Computed values

When the (100) surface of Li3ClI2 [Imm2] (4.3 Å film) is calculated with PET-OMat-S (machine-learned potential), the specific surface energy is 0.10 J/m².
When a Hf2CSe MAX phase(11-20) slab (film thickness 8.5 Å) is calculated with HSEsol (remark: doubtful: it includes the strain energy of another functional's geometry), the specific surface energy is 2.47 J/m².
We ran PET-OMat-S+D3(BJ) (machine-learned potential) on an ordered Mg0.2Cd0.8S(100) slab [I-4m2] (film thickness 4.1 Å) and found that its specific surface energy is 0.52 J/m².
We ran PET-OMAD-S (machine-learned potential) on a Ba2GaSn6(110) slab [Fm-3m] (film thickness 10.8 Å) (remark: doubtful: the cell's symmetry or starting geometry may have kept it from a lower structure) and found that its specific surface energy is 0.40 J/m².
When a WCoPt2(100) slab [I4/mmm] (film thickness 3.8 Å) is calculated with HSE06 (remark: doubtful: it includes the strain energy of another functional's geometry), the specific surface energy is 2.12 J/m².
When a CaF2-type NiSi2(311) slab (film thickness 14.6 Å) is calculated with PBEsol, the specific surface energy is 1.51 J/m².
When a Sr5N2S2(010) slab [C2/m] (film thickness 7.3 Å) is calculated with PET-OMAD-S (machine-learned potential), the specific surface energy is 0.63 J/m².
We ran PBEsol+U on the (0001) surface of CmCl3 [P63/m] (8.2 Å film) and found that its specific surface energy is 0.37 J/m².
We ran HSE06 on the (010) surface of Ti2AgAl3 [Cmmm] (18.6 Å film) (remark: doubtful: it includes the strain energy of another functional's geometry) and found that its specific surface energy is 2.04 J/m².
When a La6AgGa(100) slab [I4/mmm] (film thickness 10.6 Å) is calculated with HSEsol (remark: doubtful: it includes the strain energy of another functional's geometry), the specific surface energy is 0.76 J/m².
We ran vdW-DF-cx on an Au6AgIn2(100) slab [P4_2/mnm] (film thickness 13.3 Å) (remark: doubtful: it includes the strain energy of another functional's geometry) and found that its specific surface energy is 1.44 J/m².
We ran EAM (force field) on an Au2Ag(100) slab [Cmcm] (film thickness 10.2 Å) and found that its specific surface energy is 1.02 J/m².
When a Co4Ni(001) slab [Immm] (film thickness 18.3 Å) is calculated with HSE06 (remark: doubtful: it includes the strain energy of another functional's geometry), the specific surface energy is 2.30 J/m².
We ran PBEsol on a VCrMnGe(110) slab [F-43m] (film thickness 6.1 Å) (remark: doubtful) and found that its specific surface energy is 2.39 J/m².
When a Ga3B2NP4(11-20) slab [R3m] (film thickness 5.2 Å) is calculated with r2SCAN+SOC (remark: doubtful: it includes the strain energy of another functional's geometry), the specific surface energy is 0.97 J/m².
When a SrLaAsS(11-20) slab [R3m] (film thickness 6.5 Å) is calculated with HSE06, the specific surface energy is 1.04 J/m².
When a Mg2HgZn2Te5(100) slab [Imm2] (film thickness 6.7 Å) is calculated with HSE06, the specific surface energy is 0.29 J/m².
When the (111) surface of Cs2MnBr6 [Fm-3m] (12.2 Å film) is calculated with r2SCAN+rVV10 (remark: doubtful: it includes the strain energy of another functional's geometry), the specific surface energy is 0.16 J/m².
We ran r2SCAN on a Ti6Sn2O(0001) slab [P-3m1] (film thickness 18.9 Å) and found that its specific surface energy is 1.95 J/m².
We ran mBEEF on a NbPdSi(10-10) slab [P-62m] (film thickness 14.8 Å) (remark: doubtful: it includes the strain energy of another functional's geometry) and found that its specific surface energy is 1.98 J/m².
We ran r2SCAN on an ordered Hf0.5Ti0.5Ge2(110) slab [C2/m] (film thickness 11.8 Å) (remark: doubtful: it includes the strain energy of another functional's geometry) and found that its specific surface energy is 1.18 J/m².
When a SrZnSn2(010) slab [P2_1/m] (film thickness 6.8 Å) is calculated with PBEsol (remark: doubtful: the reference from which the result counts may be unsound), the specific surface energy is 0.66 J/m².
When a Ta2MnFe(110) slab [P4/mmm] (film thickness 8.6 Å) is calculated with rVV10 (remark: doubtful: it includes the strain energy of another functional's geometry), the specific surface energy is 2.93 J/m².
When an orthorhombic AgInSe2(100) slab (film thickness 14.6 Å) is calculated with r2SCAN, the specific surface energy is 0.33 J/m².
When an ordered Sn0.75Ge0.25Se(010) slab [P2/c] (film thickness 16.6 Å) is calculated with WC (remark: doubtful: it includes the strain energy of another functional's geometry), the specific surface energy is 0.35 J/m².
When the (11-20) surface of Pd2CuIn [P3m1] (4.4 Å film) is calculated with PBEsol, the specific surface energy is 1.23 J/m².
When an YPd7Si2(100) slab [I4/mmm] (film thickness 8.0 Å) is calculated with PBEsol, the specific surface energy is 1.70 J/m².
When the (100) surface of AcHO2 [P21] (12.7 Å film) is calculated with HSE06, the specific surface energy is 0.47 J/m².
When a Co3AlSi5(110) slab [C2/c] (film thickness 9.7 Å) is calculated with HSE06 (remark: doubtful: it includes the strain energy of another functional's geometry), the specific surface energy is 2.29 J/m².
We ran HSE06 on a ScCuGa2(010) slab [Cmcm] (film thickness 9.6 Å) (remark: doubtful: it includes the strain energy of another functional's geometry) and found that its specific surface energy is 1.26 J/m².
We ran PBEsol on a NbW4Mo(100) slab [C2/m] (film thickness 3.9 Å) and found that its specific surface energy is 3.64 J/m².
We ran LDA on the (10-10) surface of HfZr2 [P6/mmm] (17.1 Å film) (remark: doubtful: it includes the strain energy of another functional's geometry) and found that its specific surface energy is 2.26 J/m².